Simulation summary

Calculations on Pb2SrSe3 (No. 71) with r²SCAN (remark: doubtful) yield an electron effective mass of 0.22 m_e.